Formula; Case; Method; Remark; Increase in infrared intensity per cell (equivalent single line of the same height) [km/mol]
α-cristobalite SiO₂(101) with a single-silanol density of 4.9 nm⁻²; gain peak (mostly the bend of OH bonded to Hf and Si) in the infrared difference spectrum (after less before, reacting groups only, field normal to the surface, 20 cm-1 line width) of the step O-HfCl3* + H2S → O-HfCl2(SH)* + HCl (earlier: HfCl4 binds at O-H and loses Cl as HCl), supercell cross-section 1.6 nm²; r2SCAN+rVV10; "not checked against measurements; the product may have lower forms"; 130
H-terminated Si(100)-(2×1) (one H per dimer atom); gain peak (mostly the symmetric C-H stretch of CH3 bonded to Si) in the infrared difference spectrum (after less before, reacting groups only, field normal to the surface, 20 cm-1 line width) of the step Si-H* + SiMe3(NMe2) → Si-SiMe3* + HNMe2, supercell cross-section 1.2 nm²; r2SCAN+rVV10; "not checked against measurements; this method's intensities are noisy on Si and Ge, and weak ones by twofold or more; the product may have lower forms"; 8.1
β-Si3N4(0001) with 6.0 NH2 and 6.0 NH per nm²; "gain peak (mostly the scissor of NH2 bonded to Hf and Si; the higher in wavenumber of 2 such) in the infrared difference spectrum (after less before, reacting groups only, field normal to the surface, 20 cm-1 line width) of the step N-H* + Hf(OMe)4 → N-Hf(OMe)3* + MeOH, 1.5 nm² cell"; r2SCAN+rVV10; "not checked against measurements; the product may have lower forms"; 18